Computed values

| compound | space group | system | method | workfunction [eV] |
|---|---|---|---|---|
| delta′-dititanium nitride(0 0 1) | - | film thickness 8.9 Å | BLYP | 3.24 |
| Ti2AlN(11-20) | P63/mmc | film thickness 7.5 Å | PBE | 3.34 |
| CoNiGe2(0 1 0) | Pmc21 | film thickness 5.9 Å | r2SCAN | 4.36 |
| TiNb4AlC2(11-20) | P-6m2 | film thickness 4.6 Å | PBEsol | 3.71 |
| PtGe2 | Pnnm | (100) surface, 5.8 Å film | rSCAN | 4.68 |
| RuPdSi4(11-20) | R-3m | film thickness 8.1 Å | PBEsol | 4.74 |
| Nb2CN(11-20) | P-6m2 | film thickness 7.4 Å | PBEsol | 4.03 |
| AuCuFe2Bi2(0 0 1) | P-4m2 | film thickness 22.7 Å | PBE | 3.88 |